Computed values

When a neutral Sr vacancy in SrCaZn2Si2 (P-3m1) (24-atom cell) is calculated with HSE06 hybrid DFT, the DOS within ~0.4 eV of E$_F$ is 0.335 states/eV per atom.
When a neutral In-on-Sc antisite defect (site 1 of 2) in Sc$_4$InGeC$_2$ (P$\bar{6}$m2) (32-site supercell) is calculated with GGA-PBEsol, the DOS within ~0.4 eV of E$_F$ is 0.432 states/eV per atom.
When a Cu dopant on a Cr site (site 1 of 2) in chrome carbide (Cmcm) (1 of 18 replaced) is calculated with HSE06 hybrid DFT, the DOS within ~0.4 eV of E$_F$ is 0.446 states/eV per atom.
We ran BEEF-vdW on ordered PtS$_{0.25}$Se$_{1.75}$ (P3m1) and found that its DOS within ~0.4 eV of E$_F$ is 0.219 states/eV per atom.